Computed values

CaNi6Si4 (P-6m2)
functional: r²SCAN
density of states at the Fermi energy: 0.45 per eV per atom

LaAg8Al4 (I4/mmm)
functional: r²SCAN
density of states at the Fermi energy: 0.36 per eV per atom

In4SnTe3 (I4/mcm)
functional: r²SCAN+rVV10
density of states at the Fermi energy: 0.068 per eV per atom

Hf2SiP3 (P-4m2)
functional: r²SCAN
density of states at the Fermi energy: 0.25 per eV per atom

HfRhAu2 (Pmmn)
functional: r²SCAN
density of states at the Fermi energy: 0.46 per eV per atom

Ca8In3 (P-1)
functional: r²SCAN
density of states at the Fermi energy: 0.32 per eV per atom

NbV2W3 (C2/m)
functional: r²SCAN
density of states at the Fermi energy: 0.78 per eV per atom

SnRuS (P21/c)
functional: r²SCAN
density of states at the Fermi energy: 0.42 per eV per atom

Ba2NiSb2 (C2/m)
functional: r²SCAN+rVV10
density of states at the Fermi energy: 0.60 per eV per atom

TbVB4 (Pbam)
functional: r²SCAN
density of states at the Fermi energy: 0.18 per eV per atom

SrCa2GaO (P4/mmm)
functional: r²SCAN
density of states at the Fermi energy: 0.57 per eV per atom

Zr2SnN (P63/mmc)
functional: r²SCAN
density of states at the Fermi energy: 0.42 per eV per atom